Calculated properties

[HSE06 on r²SCAN geometries] melt-quenched amorphous InGaZnO₄ (quench rate 3 K/ps), Ga atom (bonded to 5 O; to 4 O without the defect; 3.60 Å from the defect) at an O vacancy (charge 0; the missing O was bonded to 2 Ga and 1 Zn; nearest metals Zn at 1.4 Å, Ga at 1.6 Å, Ga at 2.6 Å, Ga at 3.2 Å and Zn at 3.5 Å) (remark: such values missed their lab check; a learned potential made the glass): nuclear quadrupole coupling constant C_Q of ⁷¹Ga = 19.3 MHz